DFT results

According to GGA-PBEsol, SnSi₃ (space group R3m) (ε_biax = -1.5% in the (0001) plane) has an energy difference ΔE with respect to the unstrained lattice of 5.063 meV per atom and a mean in-plane stress (negative in compression) of -2.375 GPa.

Experiment gives AlN (F-43m) a band gap of 5.34 eV (zinc blende, indirect). According to r²SCAN0, cubic AlN (space group F4̄3m) has a calculated E_gap of 5.7 eV.

At the PET-OMat-S (machine-learned potential) level, W₂TeO₉ (space group P4/mmm) shows a bulk modulus B0 of 189 GPa.

According to GGA-PBEsol, CoV₂YH₆ (space group Amm2) has a net spin moment of 0.1 Bohr magnetons per atom.

According to r²SCAN, IrPt₃Si₄ (space group Cm) (-0.5% [001] uniaxial strain) has a unit-cell edge length a of 11.04 Å, a unit cell dimension b of 7.198 Å, a c lattice constant of 5.959 Å, a density of 12.48 g/cm³, an average nearest-neighbour interatomic distance of 2.407 Å and a d_min(Pt–first shell) of 2.409 Å.

At the GGA-PBEsol level, Ga₂In₄P₃Sb₃ (space group P3m1) (lattice fixed to that of In₄Ga₂As₃Sb₃) shows an average nearest-neighbour interatomic distance of 2.610 Å and an average of the 4 shortest interatomic distances from the P site of 2.588 Å.

At the r²SCAN level, WSi₂ (space group Fm3̄m) shows a mean density of states in a window of roughly ±0.2 eV centred on EF of 0.736 states/eV per atom.

According to GGA-PBEsol, Sc2InBN4 (space group P3m1) (at 8 GPa) has an atomic volume of 12 Å^3/atom.